GGA-PBEsol run on BiOI, free-standing 2D crystal finished: average in-plane Young's modulus of the sheet = 87.17 N/m
LDA run on InSe, sheet finished: average in-plane Young's modulus of the sheet = 53.01 N/m
PET-MAD-S 1.6 (machine-learned potential) run on CdBr₂, free-standing 2D crystal finished: average in-plane Young's modulus of the sheet = 26.02 N/m
LDA run on TlF, free-standing 2D crystal finished: average in-plane Young's modulus of the sheet = 25.84 N/m
GGA-PBEsol run on AsTeCl, free-standing 2D crystal finished: average in-plane Young's modulus of the sheet = 43.70 N/m
PET-MAD-S 1.6 (machine-learned potential) run on CdI₂, free-standing 2D crystal finished: average in-plane Young's modulus of the sheet = 22.83 N/m
r²SCAN run on BiOBr, free-standing 2D crystal finished: average in-plane Young's modulus of the sheet = 90.56 N/m
r²SCAN run on PbFI, free-standing 2D crystal finished: average in-plane Young's modulus of the sheet = 46.72 N/m
GGA-PBEsol run on ZrS₂, free-standing 2D crystal finished: average in-plane Young's modulus of the sheet = 75.77 N/m
r²SCAN run on InTe, sheet finished: average in-plane Young's modulus of the sheet = 45.32 N/m
GGA-PBEsol run on ZrNI, free-standing 2D crystal finished: average in-plane Young's modulus of the sheet = 148.4 N/m
r²SCAN run on Ga2TeSe, sheet finished: average in-plane Young's modulus of the sheet = 70.50 N/m